Calculated properties

Cd<sub>2</sub>TaAlB<sub>8</sub> in P6/mmm was studied in r²SCAN+SOC, where its volume equals 10 Å³ per atom.
Within DFT-r2SCAN, VAu<sub>3</sub> in Pm-3m is found to have a volume of 17 Å³ per atom.
Within SevenNet-l3i5 (machine-learned potential), Ca<sub>2</sub>PF in Pmmn is found to have a volume of 22 Å³ per atom.
ZrTiNi<sub>4</sub>Si<sub>4</sub> in Cmmm was studied in HISS, where its volume equals 13 Å³ per atom.